crystal  symmetry  case  method  remark  result
scandium trialuminide (Al3Sc)  Pm-3m, cubic  Al-site Nb (Nb_Al)  PBEsol  not checked against measurements  ΔE_f relative to the most stable Nb site (Al-rich limit set by E_f = 0 for a native defect) 2.82 eV; ΔE_f relative to the most stable Nb site (Sc-rich limit set by E_f = 0 for a native defect) 0.00 eV; formation energy above that of the most favorable Nb site, for chemical potentials at the middle of their allowed range 1.13 eV
cobalt monosilicide (CoSi)  P213, cubic  Si-site Nb (Nb_Si)  r2SCAN  not checked against measurements  ΔE_f relative to the most stable Nb site (Co-rich limit set by E_f = 0 for a native defect) 0.00 eV; ΔE_f relative to the most stable Nb site (Si-rich limit set by E_f = 0 for a native defect) 0.45 eV; formation energy above that of the most favorable Nb site, for chemical potentials at the middle of their allowed range 0.00 eV
CuAl2  I4/mcm  Nb on Cu's site  RPBE  not checked against measurements  ΔE_f relative to the most stable Nb site (Cu-rich limit set by E_f = 0 for a native defect) 1.77 eV; ΔE_f relative to the most stable Nb site (Al-rich limit set by E_f = 0 for a native defect) 0.64 eV; formation energy above that of the most favorable Nb site, for chemical potentials at the middle of their allowed range 1.21 eV
nickel monoaluminide (NiAl)  Pm-3m, cubic  Al-site Nb (Nb_Al)  PBEsol  not checked against measurements  ΔE_f relative to the most stable Nb site (Ni-rich limit set by E_f = 0 for a native defect) 0.00 eV; ΔE_f relative to the most stable Nb site (Al-rich limit set by E_f = 0 for a native defect) 0.00 eV; formation energy above that of the most favorable Nb site, for chemical potentials at the middle of their allowed range 0.00 eV